Simulation summary

compound, symmetry, method, remark, ΔE relative to Fd-3m [meV/atom]
Mg2GeO4, Imma, HSE06, doubtful: it includes the strain energy of another functional's geometry, 48.67
Ti2C, Pbcn, PET-OMAD-S (machine-learned potential), -, 42.04